Computed values

We ran GGA-PBEsol on a (100)-oriented film of C$_5$Ta$_2$Zr$_3$ (about 14 Å thick ({211} on the underlying cubic axes), with Mo for the outermost Ta) and found that its work function φ is 4.73 eV.
We ran r²SCAN on tetragonal Ag$_2$I$_4$Te (101) (I4/m) (11.0 Å film) and found that its ionization potential (IP) is 5.76 eV.
When a Va$_\text{O}^{×}$ center in tetragonal AsMnOZn (P4mm) (32-atom cell) is calculated with HSE12s, the total spin magnetic moment of the cell is 0.000 μB and the maximum spin magnetic moment on a single atom is 4.145 μB.
When a Va$_\text{S}^{×}$ center (site 1 of 4) in orthorhombic Mo$_3$S$_8$Ti (Pmm2) (24-atom cell) is calculated with r2SCAN+D3(BJ), the DOS within ~0.4 eV of E$_F$ is 0.207 states/eV per atom.
When a He$_\text{i}^{×}$ center in trigonal InIr$_2$O$_6$ (P$\bar{3}$1m) (27-atom cell) is calculated with r²SCAN, the DOS within ~0.4 eV of E$_F$ is 0.459 states/eV per atom, the spin polarization near the Fermi level is -40.54 %, the total spin magnetic moment of the cell is 8.999 μB and the maximum spin magnetic moment on a single atom is 0.734 μB.
When a (0001)-oriented film of CoCu$_4$ (about 10 Å thick ({111} on the underlying cubic axes), with Ag for the outermost Cu) is calculated with MS-B86bl, the calculated band gap E$_g$ is 0.00 eV.
We ran r²SCAN on orthorhombic AuBaScTe$_3$ (110) (Cmcm) (12.5 Å film) (remark: doubtful: the cells may differ in a second way, such as a distortion that only some of them made, so their differences needn't come from the stated change) and found that its ionization potential (IP) is 4.94 eV.
When half-Heusler BiPdYb is calculated with HSE03, the DOS within ~0.4 eV of E$_F$ is 1.339 states/eV per atom.
When a Sn$_\text{Ag}^{×}$ center in hexagonal Ag$_3$Sn (P6$_3$/mmc) (24-atom cell) is calculated with r²SCAN, the mean radial shift ⟨Δr⟩ of the defect's first neighbours (negative if inward) is 0.055 Å and the greatest distance moved by any host atom is 0.119 Å.
When cubic AlFeRuTi (F$\bar{4}$3m) is calculated with r²SCAN, the DOS within ~0.4 eV of E$_F$ is 0.795 states/eV per atom, the spin polarization near the Fermi level is -70.69 % and the maximum spin magnetic moment on a single atom is 1.340 μB.
When the (010) surface of SrSnS2 (Pmn21) (11.8 Å film) is calculated with HSE, the calculated minimum direct band gap is 1.000 eV.
We ran SOGGA on a Va$_\text{Cs}^{×}$ center in hexagonal AsCsZn (P$\bar{6}$m2) (36-atom cell, from the pure elements) (remark: doubtful: it includes the strain energy of another functional's geometry) and found that its formation energy is 1.63 eV.
When a Va$_\text{As}^{×}$ center (next to 2 Al, 1 Ga and 1 In) in orthorhombic Al$_3$As$_8$Ga$_2$In$_3$ (P222) (32-atom cell) is calculated with r2SCAN+D3(BJ)-ATM, the calculated max. energy gap near E$_F$ is 0.210 eV and the calculated ε(lowest unoccupied) − ε(highest occupied) is 0.000 eV.
When tetragonal Fe$_3$Mn$_2$Ni$_3$Pt$_2$ (110) (P4mm) (7.3 Å film) is calculated with r2SCAN+rVV10 (remark: not the ground state), the DOS within ~0.2 eV of E$_F$ is 0.622 states/eV per atom, the spin polarization near the Fermi level is -55.82 % and the maximum spin magnetic moment on a single atom is 4.453 μB.
We ran DFT-LDA on a neutral Ag vacancy in LaAgSeTe (R-3m) (32-atom cell, from the pure elements) (remark: doubtful: it includes the strain energy of another functional's geometry) and found that its formation energy is 0.54 eV.
When tetragonal Al$_3$Sc$_5$ (100) (I4/mmm) (10.9 Å film) is calculated with rMS-RPBEl, the DOS within ~0.2 eV of E$_F$ is 1.109 states/eV per atom.
We ran HSE on a Va$_\text{O}^{×}$ center in trigonal BaBiO$_6$Rh (P312) (27-atom cell) and found that its calculated ε(lowest unoccupied) − ε(highest occupied) is 0.797 eV, its total spin magnetic moment of the cell is 4 μB and its maximum spin magnetic moment on a single atom is 1.106 μB.
When orthorhombic CuGe$_2$Pd$_8$ (Immm) is calculated with HSE, the calculated band gap E$_g$ is 0.00 eV.
We ran GGA-PBEsol on triclinic Ca$_2$MoN$_3$ (001) (P$\bar{1}$) (11.8 Å film) and found that its γ$_{surf}$ is 0.92 J m⁻².
We ran r²SCAN on a Ga$_\text{Al}$ center in trigonal Al$_2$Cu$_4$Ti$_3$ (P$\bar{3}$m1) (1 in 8) and found that its DOS within ~0.4 eV of E$_F$ is 0.425 states/eV per atom, its spin polarization near the Fermi level is 2.23 %, its total spin magnetic moment of the cell is 6.89 μB and its maximum spin magnetic moment on a single atom is 0.814 μB.
We ran HSE on Pd6Bi5AsSb2 (P1) (middle pair) (remark: doubtful: it includes the strain energy of another functional's geometry) and found that its pairwise interaction energy ΔE$_{int}$ (positive = repulsive) is -0.201 eV.
When tetragonal CrNiP$_2$Sr (I$\bar{4}$m2) is calculated with GGA-PBEsol, the cell parameter a is 3.792 Å and the unit-cell edge length c is 11.58 Å.
When a neutral W vacancy in A15 W3Si (Pm-3n) (32-atom cell, Si-rich) is calculated with r²SCAN, the formation energy is 1.71 eV.
When a Va$_\text{Bi}^{×}$ center in α-BiO$_5$PbV (32-atom cell) is calculated with r²SCAN, the mean radial shift ⟨Δr⟩ of the defect's first neighbours (negative if inward) is 0.234 Å and the greatest distance moved by any host atom is 0.865 Å.